Calculated properties

Compound & Space group & Case & Functional & Remark & Isotropic ⁶⁹Ga hyperfine coupling a [MHz] & Axial ⁶⁹Ga hyperfine coupling b (A∥ = a + 2b) [MHz] \\
\hline
beta-gallia & No. 12 & Hg_Ga defect, charge +1, spin 1, on the Ga site with 6 O at a mean 2.00 Å, about Cs symmetry, nucleus: Ga with 4 O at 1.82 to 1.86 Å, 3.39 Å from the atom with the most spin, mean of 2 alike & r2SCAN on HSE06 geometries & the isotropic part lacks core polarization; in a test radical the isotropic part was over 25% off the all-electron value & -19.3 & 0.92 \\
gallium mononitride & - & Cd_Ga-S_N pair, charge +1, spin 1/2, about C1 symmetry, nucleus: Ga with 4 N at 1.94 Å, 1.94 Å from the atom with the most spin & PBEsol on HSE06 geometries & the isotropic part lacks core polarization & -41.6 & 1.70 \\